First-principles data

Crystal & Case & Method & Remark & Calculated centroid of the lowest majority-spin Nb-d-derived gap state relative to E_VBM [eV] & Calculated bottom of the lowest majority-spin Nb d level in the gap (above the valence band edge) [eV] & Calculated top of the lowest majority-spin Nb d-derived in-gap level above the valence band maximum [eV] & Occupancy of the lowest-lying majority-spin Nb d gap state [%] & Share on Nb of the lowest majority-spin Nb d level in the gap [%] \\
\hline
HfS2 (P-3m1) with 2.08% Nb substitution for Hf (3.1×10²⁰ cm⁻³) & bulk layered crystal, periodic array of neutral dopants, at the undoped r2SCAN+rVV10 lattice, site symmetry 2/m, no spin-orbit coupling & r²SCAN on r²SCAN+rVV10 geometries & not checked against measurements; another form is close in energy, and other methods may prefer it & 0.79 & 0.69 & 0.83 & 100 & 60 \\